Simulation summary

Li4SrBi2 (R-3m) was studied in r2SCAN+rVV10, where its cell volume per atom equals 24.3 Å^3/atom. Within TM, a (110)-oriented surface of HfNb2Mo (P4/mmm, no. 123) (6.8 Å slab) is found to have a density of states N(E) averaged over approximately EF ± 0.2 eV of 1.161 states/eV per atom. Within LC-ωPBE, Li_Cu in H2CuSe2O6 (P21/c, no. 14) (substitution level 1/4) (remark: not the ground state) is found to have a calculated energy gap between occupied and unoccupied states of 3.619 eV, a net spin magnetization integrated over the cell of 4 Bohr magnetons and a maximum local spin moment of 0.767 Bohr magnetons. A (100)-oriented surface of Cd3SSeTe (Imm2, no. 44) (4.4 Å slab) was studied in WC, where its conduction band minimum below the vacuum level equals 3.78 eV. Within DFT (r2SCAN), a slab cut parallel to the (010) plane of Hf2ZnSi (~9 Å thick, indexed on the ordered crystal's axes, outermost Zn replaced by Cd) is found to have a density of states N(E) averaged over approximately EF ± 0.2 eV of 0.793 states/eV per atom. A slab cut parallel to the (11-20) plane of Ti6GaN (thickness t ≈ 12 Å (ordered-cell indices)) was studied in DFT-PBEsol, where its workfunction equals 3.74 eV. LaRhPF (P4/nmm) was studied in rMS-RPBEl (remark: doubtful: it includes the strain energy of another functional's geometry), where its E_f equals -2.11 eV atom⁻¹. Within MEAM (force field), FeCo4Ni3 (R3m) (remark: without LO-TO splitting) is found to have a highest phonon wavenumber at q = 0 (without LO–TO splitting) of 295 1/cm. Within DFT (r2SCAN), the (110) surface of TaCo2Ga (Fm-3m) (8.3 Å film) is found to have a calculated VBM–CBM gap of 0.00 eV. Ir_Pt (6-fold site) in LaPt4Ni (P-31m, no. 162) (substitution level 1/24) was studied in SOGGA11, where its density of states N(E) averaged over approximately EF ± 0.4 eV equals 0.799 states/eV per atom. Within PET-OMat-S (machine-learned potential), BaLa2Co (R3m, no. 160) is found to have a lowest zone-center optical phonon frequency (negative if imaginary) of 34.86 1/cm. V_Ga^{×} (2-fold site) in CrGa3 (P42/mnm, no. 136) (supercell of 32 atoms) was studied in DFT-PBEsol (remark: doubtful: the moment doesn't fit the electron count, so bands are partly filled on this k-mesh), where its net spin magnetization integrated over the cell equals 0.853 Bohr magnetons and its maximum local spin moment equals 0.288 Bohr magnetons. TlSe-type InGaSe2 (I4/mcm, no. 140) was studied in DFT (LDA), where its density of states N(E) averaged over approximately EF ± 0.2 eV equals 0.102 states/eV per atom. Pt4NiCu5 (C2/m) was studied in DFT-PBEsol, where its E_f equals -0.10 eV atom⁻¹. Pt_Cu in MgLaCu2Si2 (C2/m, no. 12) (substitution level 1/8) was studied in DFT-PBEsol, where its density of states N(E) averaged over approximately EF ± 0.4 eV equals 0.368 states/eV per atom. Within DFT-PBEsol, a slab cut parallel to the (110) plane of LaScAgGa (thickness: approx. 13 Å) is found to have a workfunction of 3.20 eV. Within DFT-PBEsol, IrRh2Co4Ni (I4/mmm, no. 139) is found to have a calculated VBM–CBM gap of 0.00 eV. Within DFT (LDA), CoPd (P-6m2, no. 187) is found to have a magnetization M of 1.08 μB/atom. In experiments on CoPd (Fm-3m), the saturation moment per atom is 1.16 μB (extrapolated to 0 K and infinite field, magnetic induction). C_S^{×} in Y4CNS2 (P-3m1, no. 164) (supercell of 32 atoms) was studied in OFR2, where its density of states N(E) averaged over approximately EF ± 0.4 eV equals 0.194 states/eV per atom. Within DFT (LDA), Hg2Zn8S2Te5Se3 (C2, no. 5) is found to have an E_f of -0.47 eV atom⁻¹. Within DFT-PBEsol, PdNi2Ge2 (Pm) is found to have a density of states N(E) averaged over approximately EF ± 0.2 eV of 0.455 states/eV per atom, an isotropic shear modulus μ (Hill approximation) of 48.37 GPa, a Hill-averaged Young's modulus of 132.5 GPa, a Voigt-Reuss-Hill Poisson ratio ν_VRH of 0.370, a longitudinal wave speed cL in a polycrystal of 5.014 km s⁻¹ and a transverse acoustic velocity vT in polycrystalline form of 2.281 km s⁻¹. Within LDA+SOC, a nanosheet of InBi2Se4 (R-3m, no. 166) (1-layer) is found to have a density of states N(E) averaged over approximately EF ± 0.2 eV of 0.632 states/eV per atom. A (11-20)-oriented surface of BeCd3S2Te2 (R3m, no. 160) (8.4 Å slab) was studied in hybrid DFT (HSE06), where its ⟨dNN⟩ equals 2.406 Å, its distance between the top and bottom atomic planes of the slab equals 7.631 Å and its shortest interatomic contact equals 1.986 Å. Within r2SCAN+SOC, LaRhGa (P63/mmc) is found to have a calculated VBM–CBM gap of 0.00 eV.